Calculations on a (010) thin film of TaWMo<sub>2</sub> (about 9 Å thick, orientation given in the ordered crystal's axes, with ruthenium in place of the outermost molybdenum) with HISS+SOC yield a calculated bandgap energy of 0.0 eV.

Calculations on FeNi<sub>2</sub> (110) (space group I4/mmm) (slab thickness = 3.5 Å) with PBEsol yield a calculated bandgap energy of 0.0 eV.

Calculations on ordered Mg<sub>0.2</sub>Cd<sub>0.2</sub>Zn<sub>0.6</sub>Te (space group R3m) with HSE12s yield a calculated bandgap energy of 2.0 eV.

Calculations on the (100) surface of Rb2RuCl5Br (space group I4mm) (14.1 Å film) with HSE06 (remark: doubtful) yield a calculated bandgap energy of 1.5 eV.

With MS1, we obtain for ZrAuCu (11-20) (space group P-6m2) (slab thickness = 13.4 Å) a calculated bandgap energy of 0.0 eV.

Calculations on SrRh<sub>2</sub>Al<sub>2</sub> (100) (space group P4/nmm) (slab thickness = 4.3 Å) with LDA yield a calculated bandgap energy of 0.0 eV.

With HSE06, we obtain for MnFe<sub>2</sub>Ni<sub>3</sub> (010) (space group Amm2) (slab thickness = 5.2 Å) a calculated bandgap energy of 0.0 eV.

With HSE06+D3, we obtain for a 2D slab of Hf<sub>3</sub>SnSe<sub>8</sub> (space group P2/m) (2 layers thick) a calculated bandgap energy of 0.6 eV.

With HSE06, we obtain for Sc<sub>5</sub>Ru<sub>4</sub>Ga (110) (space group P4/mmm) (slab thickness = 9.1 Å) a calculated bandgap energy of 0.0 eV.

With HSE06, we obtain for the (010) surface of ZrTa2C3 (space group C2/c) (14.3 Å film) a calculated bandgap energy of 0.0 eV.

With HSE06, we obtain for rubidium permanganate (001) (space group Pnma) (slab thickness = 3.8 Å) a calculated bandgap energy of 3.8 eV.

Calculations on the (010) surface of Cu6Zn5Al (space group Cmmm) (18.9 Å film) with HSE06 yield a calculated bandgap energy of 0.0 eV.

Calculations on a (11-20) thin film of Y<sub>2</sub>CF<sub>2</sub> (about 7 Å thick, orientation given in the ordered crystal's axes, with lutetium in place of the outermost yttrium) with N12 yield a calculated bandgap energy of 1.2 eV.

Calculations on Ti<sub>2</sub>Ru (010) (space group Cmcm) (slab thickness = 6.6 Å) with HSE06 yield a calculated bandgap energy of 0.0 eV.

Calculations on Sb<sub>2</sub>OSTe (space group C2/m) with rev-vdW-DF2 (remark: doubtful: two programs disagree under rev-vdW-DF2) yield a calculated bandgap energy of 0.3 eV.

With HSE06, we obtain for Mg<sub>4</sub>La<sub>2</sub>PtCu (space group Amm2) a calculated bandgap energy of 0.0 eV.

Calculations on rhombohedral AuBa2N (space group R3m) with PBEsol yield a calculated bandgap energy of 0.8 eV.

With MGGAC, we obtain for InAl<sub>2</sub>P<sub>2</sub>As (10-10) (space group P6<sub>3</sub>mc) (slab thickness = 6.9 Å) a calculated bandgap energy of 1.6 eV.

With PBEsol, we obtain for Lu3NiGa2In3 (space group P-62m) a calculated bandgap energy of 0.0 eV.

With HSE06, we obtain for RhNiAl<sub>2</sub> (110) (space group Fm-3m) (slab thickness = 12.4 Å) a calculated bandgap energy of 0.0 eV.

Calculations on ordered GaP<sub>0.8</sub>Sb<sub>0.2</sub> (100) (space group I-4) (slab thickness = 8.8 Å) with HSE12s+SOC yield a calculated bandgap energy of 1.6 eV.

Calculations on ordered InAs<sub>0.25</sub>Sb<sub>0.75</sub> (space group C2/m) with HSE06 yield a calculated bandgap energy of 0.0 eV.

With PBEsol, we obtain for Hf2WTiO8 (space group Cmm2) a calculated bandgap energy of 0.0 eV.

Calculations on MnFeAs (110) (space group F-43m) (slab thickness = 7.7 Å) with PBEsol (remark: doubtful) yield a calculated bandgap energy of 0.0 eV.

With HSE06, we obtain for YNb2O6 (space group C2/m) a calculated bandgap energy of 0.0 eV.

Calculations on Sc<sub>5</sub>AsSe<sub>5</sub> (100) (space group C2/m) (slab thickness = 11.4 Å) with HSE06 yield a calculated bandgap energy of 0.0 eV.

With PBEsol, we obtain for Y<sub>2</sub>SiSe (001) (space group I4<sub>1</sub>/amd) (slab thickness = 8.6 Å) a calculated bandgap energy of 0.0 eV.

With HSE06, we obtain for Bi<sub>2</sub>AsS (11-20) (space group R-3m) (slab thickness = 4.0 Å) a calculated bandgap energy of 0.0 eV.

With r2SCAN, we obtain for GeSi<sub>2</sub> (110) (space group I4<sub>1</sub>/amd) (5.5 Å slab, dangling bonds saturated with H) (remark: doubtful: the cells may differ in a second way, such as a distortion that only some of them made, so their differences needn't come from the stated change) a calculated bandgap energy of 2.2 eV.

Calculations on magnesium germanide (10-10) (space group P-62m) (slab thickness = 18.5 Å) with HSE12 yield a calculated bandgap energy of 0.0 eV. Experiment gives bulk Mg2Ge (cubic, Fm-3m) a band gap of 0.55 eV.

With r2SCAN, we obtain for a (110) thin film of Ca<sub>2</sub>Pd<sub>2</sub>In<sub>3</sub> (about 8 Å thick, orientation given in the ordered crystal's axes, with lithium in place of the outermost calcium) a calculated bandgap energy of 0.0 eV.

With r2SCAN, we obtain for MgMnSTe (space group Pmc2<sub>1</sub>) a calculated bandgap energy of 1.7 eV.